When Be2HgTe3 (space group I-4m2) is calculated with HSE, the calculated Eg^dir is 1.96 eV.